## YB₂C₂ (I4/mcm)
DFT (r2SCAN) results
ε2 at 0.5 eV excluding the intraband (Drude) term: 1.2
ε2 at 0.75 eV excluding the intraband (Drude) term: 0.60
ε2 at 1 eV excluding the intraband (Drude) term: 0.54
ε2 at 1.25 eV excluding the intraband (Drude) term: 0.64
ε2 at 1.5 eV excluding the intraband (Drude) term: 1.1
ε2 at 2 eV excluding the intraband (Drude) term: 3.9

## Zr₆Co₂Rh (Immm)
DFT (r2SCAN) results
ε2 at 3 eV excluding the intraband (Drude) term: 18
ε2 at 5 eV excluding the intraband (Drude) term: 10

## LaNi₂Ga (Pmma)
DFT (r2SCAN) results
ε2 at 0.5 eV excluding the intraband (Drude) term: 88
ε2 at 0.75 eV excluding the intraband (Drude) term: 66
ε2 at 1 eV excluding the intraband (Drude) term: 40
ε2 at 1.25 eV excluding the intraband (Drude) term: 30
ε2 at 1.5 eV excluding the intraband (Drude) term: 23
ε2 at 2 eV excluding the intraband (Drude) term: 16

## Ta₃V₂B₆ (Cmmm)
DFT (r2SCAN) results
ε2 at 0.5 eV excluding the intraband (Drude) term: 71
ε2 at 0.75 eV excluding the intraband (Drude) term: 45
ε2 at 1 eV excluding the intraband (Drude) term: 30
ε2 at 1.25 eV excluding the intraband (Drude) term: 28
ε2 at 1.5 eV excluding the intraband (Drude) term: 24
ε2 at 2 eV excluding the intraband (Drude) term: 20

## SrRh₆Si₄ (P-6m2)
DFT (r2SCAN) results
ε2 at 0.5 eV excluding the intraband (Drude) term: 30
ε2 at 0.75 eV excluding the intraband (Drude) term: 33
ε2 at 1 eV excluding the intraband (Drude) term: 35
ε2 at 1.25 eV excluding the intraband (Drude) term: 27
ε2 at 1.5 eV excluding the intraband (Drude) term: 25
ε2 at 2 eV excluding the intraband (Drude) term: 23

## Y2PtIn8 (P4/mmm)
DFT (r2SCAN) results
ε2 at 0.5 eV excluding the intraband (Drude) term: 70
ε2 at 0.75 eV excluding the intraband (Drude) term: 47
ε2 at 1 eV excluding the intraband (Drude) term: 38
ε2 at 1.25 eV excluding the intraband (Drude) term: 36
ε2 at 1.5 eV excluding the intraband (Drude) term: 32
ε2 at 2 eV excluding the intraband (Drude) term: 27

## Zr₃Ti₂Ge₃ (P6₃/mcm)
DFT (r2SCAN) results
ε2 at 0.5 eV excluding the intraband (Drude) term: 47
ε2 at 0.75 eV excluding the intraband (Drude) term: 33
ε2 at 1 eV excluding the intraband (Drude) term: 25
ε2 at 1.25 eV excluding the intraband (Drude) term: 20
ε2 at 1.5 eV excluding the intraband (Drude) term: 19
ε2 at 2 eV excluding the intraband (Drude) term: 25

## TaNi9Si2 (P4/mmm)
DFT (r2SCAN) results
ε2 at 0.5 eV excluding the intraband (Drude) term: 20
ε2 at 0.75 eV excluding the intraband (Drude) term: 45
ε2 at 1 eV excluding the intraband (Drude) term: 53
ε2 at 1.25 eV excluding the intraband (Drude) term: 53
ε2 at 1.5 eV excluding the intraband (Drude) term: 54
ε2 at 2 eV excluding the intraband (Drude) term: 29

## RuO3 (P6322)
DFT (r2SCAN) results
ε2 at 0.5 eV excluding the intraband (Drude) term: 85
ε2 at 0.75 eV excluding the intraband (Drude) term: 59
ε2 at 1 eV excluding the intraband (Drude) term: 45
ε2 at 1.25 eV excluding the intraband (Drude) term: 24
ε2 at 1.5 eV excluding the intraband (Drude) term: 22
ε2 at 2 eV excluding the intraband (Drude) term: 12

## Zr2MoB6 (P6/mmm)
DFT (r2SCAN) results
ε2 at 0.5 eV excluding the intraband (Drude) term: 51
ε2 at 0.75 eV excluding the intraband (Drude) term: 35
ε2 at 1 eV excluding the intraband (Drude) term: 26
ε2 at 1.25 eV excluding the intraband (Drude) term: 20
ε2 at 1.5 eV excluding the intraband (Drude) term: 21
ε2 at 2 eV excluding the intraband (Drude) term: 14

## SrCuAgGe₂ (I-4m2)
DFT (r2SCAN) results
ε2 at 3 eV excluding the intraband (Drude) term: 14
ε2 at 5 eV excluding the intraband (Drude) term: 7.1

## Pt8InGa2 (C2/m)
DFT (r2SCAN) results
ε2 at 3 eV excluding the intraband (Drude) term: 12
ε2 at 5 eV excluding the intraband (Drude) term: 6.8

## Sr₂AgAl₇ (P-4m2)
DFT (r2SCAN) results
ε2 at 3 eV excluding the intraband (Drude) term: 19
ε2 at 5 eV excluding the intraband (Drude) term: 4.3

## TiVRu₂ (P4/mmm)
DFT (r2SCAN) results
ε2 at 0.5 eV excluding the intraband (Drude) term: 40
ε2 at 0.75 eV excluding the intraband (Drude) term: 34
ε2 at 1 eV excluding the intraband (Drude) term: 28
ε2 at 1.25 eV excluding the intraband (Drude) term: 23
ε2 at 1.5 eV excluding the intraband (Drude) term: 28
ε2 at 2 eV excluding the intraband (Drude) term: 40

## La2ZnIn3 (Pmm2)
DFT (r2SCAN) results
ε2 at 3 eV excluding the intraband (Drude) term: 13
ε2 at 5 eV excluding the intraband (Drude) term: 8.9

## AcAu₂In₂ (I4/mmm)
DFT (r2SCAN) results
ε2 at 3 eV excluding the intraband (Drude) term: 13
ε2 at 5 eV excluding the intraband (Drude) term: 5.1